When AgPS2 (#99) is calculated with MS2, the calculated electronic band gap is 0.00 eV.

When CaHgPH (#186) is calculated with DFT-r2SCAN, the calculated electronic band gap is 0.96 eV.